First-principles data

We ran r2SCAN+rVV10 on the (112) surface plane of Na₄SnSe₄ (space group P4̄2₁c) and found that its surface energy σ is 0.41 J/m².
We ran r²SCAN on the (022̄1) surface plane of Ag₆Ga₇O₁₄ (space group R3̄) and found that its surface energy σ is 1.01 J/m².